PBEsol gives cubic LiBa2RuO6 (110) (Fm-3m) (film thickness 8.5 Å) (remark: doubtful) a surface energy of 0.7 J/m². r2SCAN predicts that monoclinic BaPt2GeBi (100) (P21/m) (film thickness 14.3 Å) has a work function of 3.6 eV. r2SCAN gives a neutral H interstitial in tetragonal Sc2TiZnN (P4/mmm) (vs. pure elements, 30 atoms/cell) a formation energy of -0.4 eV. PBEsol gives monoclinic Mg2Ga2Al3 (C2/m) an elastic Debye temperature of 411.1 K.